optB88-vdW//r2SCAN+rVV10 gives dichlorobis(cyclopentadienyl)hafnium adsorbed on a full inhibitor layer of (dimethylamino)trimethylsilane (bound by SiMe3(NMe2) + H* → SiC3H9* + C2H7N; 2.5 per nm²) on a-HfO<sub>2</sub> slab with 6.7 surface OH per nm² (1.19 nm² cell) (remark: not checked against measurements; one patch of a glass that a learned potential made) a molecular adsorption energy (negative if bound) of -1.04 eV.
r2SCAN with spin–orbit coupling + Boltzmann transport with a constant mean free path gives Pt<sub>2</sub>CuIn [P4/mmm] (r2SCAN structure) (remark: the same calculation in r2SCAN missed its lab check) an apparent carrier density from the size of the mean Hall coefficient at 295 K of 1.76 ×10²² cm⁻³ and a Hall mobility at 295 K per nm of mean free path of 2.24 cm²/(V s).